Computed values

Calculations on Zn-on-Hf substitutional defect near the amorphous HfO₂/amorphous In₃GaZn₂O₈ heterointerface (at a depth of 0.9 Å in amorphous HfO₂ from interface 2, 8-fold coordinated by O) with HISS (remark: one site in one model; shallow levels aren't counted; includes a wider rearrangement of the stack) yield a stable charge state q at EF = EV (amorphous In₃GaZn₂O₈) of 2 e and a q at EF = E_CBM of amorphous In₃GaZn₂O₈ of -2 e.